DFT results

According to DFT (r2SCAN), RuCu₂O₅ in P2/m has a formation energy of -0.82 eV/atom.

According to r²SCAN+U+rVV10, TiGa₂O₄Se in I222 has a formation energy of -2.24 eV/atom.

At the DFT (r2SCAN) level, Nb₅CrO₆ in P4/mmm shows a formation energy of -2.14 eV/atom.

According to DFT (r2SCAN), NbTaSi₂N₆ in C2/c has a formation energy of -1.09 eV/atom.

At the r²SCAN+rVV10 level, Cu₅Ge₂Sb₅ in P3 (spin-restricted) shows a formation energy of 0.07 eV/atom.

At the DFT (r2SCAN) level, Os4Ge3 in Pnma (no spin) shows a formation energy of 0.29 eV/atom.

At the DFT (r2SCAN) level, Sn₃Ta₂Hf in C2/m shows a formation energy of -0.18 eV/atom.

According to r²SCAN+U, TiNi₂BaO₆ in C2/m has a formation energy of -2.17 eV/atom.

At the r²SCAN+rVV10 level, BiOS in P4/nmm shows a formation energy of -0.67 eV/atom.

At the DFT (r2SCAN) level, ZnSnP2 in P-42c shows a formation energy of -0.27 eV/atom. Measurements on ZnSnP2 (I-42d) find a formation enthalpy of -86.6 kJ/mol.

At the r²SCAN+rVV10 level, AlMgPO in P2 shows a formation energy of -1.78 eV/atom.

According to r²SCAN+U, VP2O6 in C2/c has a formation energy of -2.44 eV/atom.

According to r²SCAN+rVV10, Ti₂ZnGeS₆ in Pnma has a formation energy of -1.14 eV/atom.

According to DFT (r2SCAN), Ta3Nb6Mo in P21/m has a formation energy of -0.03 eV/atom.

According to r²SCAN+U, FeZn₃O₄ in Pmn2₁ has a formation energy of -1.61 eV/atom.

At the DFT (r2SCAN) level, Sc3BBi in Pm-3m shows a formation energy of -0.65 eV/atom.